Calculations on a C atom (in C2H5; bonded to 3 H and C, and to W of the surface; one of 2 alike) of the adsorbed product of the step ZnEt* → Zn* + Et* (earlier: ZnEt2 dissociates at its bond to Et) on clean (110) surface of tungsten (coverage 0.88 per nm²) with r2SCAN+rVV10 (remark: the product may have lower forms) yield a minimum bond distance r_min(C–H) of 1.09 Å, a d_max(C–H) of 1.15 Å, a bonded C–C distance of 1.52 Å, a d(C–W_surf) of 2.53 Å and a Δz above the uppermost heavy atom of the adsorbate-free surface of 2.6 Å.

With r2SCAN+rVV10, we obtain for a C atom (in C9H17N2O3Zr; bonded to 2 H, N and O) of the adsorbed product of the step O-Zr(C5H5)(NMe2)2* + O3 → O-Zr(C5H5)(NMe2)(NMeCH2-OOOH)* (earlier: ZrCp(NMe2)3 binds at O-H and loses NMe2 as HNMe2) on hydroxylated monoclinic ZrO2(-111), with 4.5 bridging OH per nm² (coverage 0.75 per nm²) (remark: the product may have lower forms) a minimum bond distance r_min(C–H) of 1.09 Å, a d_max(C–H) of 1.10 Å, an internuclear distance of the carbon-nitrogen bond of 1.43 Å, an internuclear distance of the carbon-oxygen bond of 1.48 Å and a Δz above the uppermost heavy atom of the adsorbate-free surface of 1.1 Å.

With r2SCAN+rVV10, we obtain for a C atom (bonded to 2 H, N and C; one of 2 alike) of intact adsorbed HNEt2 on bare Ru(0001) (coverage 0.99 per nm²) a minimum bond distance r_min(C–H) of 1.09 Å, a d_max(C–H) of 1.10 Å, an internuclear distance of the carbon-nitrogen bond of 1.48 Å, a bonded C–C distance of 1.52 Å and a Δz above the uppermost heavy atom of the adsorbate-free surface of 2.9 Å.

Calculations on a C atom (in a molecule with no bond to the surface; bonded to 2 H, O and C) of intact adsorbed EtOH on amorphous Si3N4 with NH2 and NH surface densities of 4.3 and 4.3 nm⁻², respectively (coverage 0.86 per nm²) with r2SCAN+rVV10 (remark: one small patch, and a learned potential made the glass; the surface is metastable, as it has a lower form) yield a minimum bond distance r_min(C–H) of 1.09 Å, a d_max(C–H) of 1.10 Å, an internuclear distance of the carbon-oxygen bond of 1.42 Å, a bonded C–C distance of 1.52 Å and a Δz above the uppermost heavy atom of the adsorbate-free surface of 1.0 Å.

With r2SCAN+rVV10, we obtain for a surface C atom (bonded to 3 H, and to N of the adsorbate; 0.5 Å above the adsorbate-free surface's top heavy atom) beside reacted NO (turned into CH3NO (with CH3 from the slab, on Si)) on a-SiO2 (4.1 Si-CH3/nm²) (coverage 0.69 per nm²) (remark: one small patch, and a learned potential made the glass; other products may be lower) a minimum bond distance r_min(C–H) of 1.09 Å, a d_max(C–H) of 1.10 Å and an interatomic distance of the C-N bond (substrate to adsorbate) of 1.44 Å.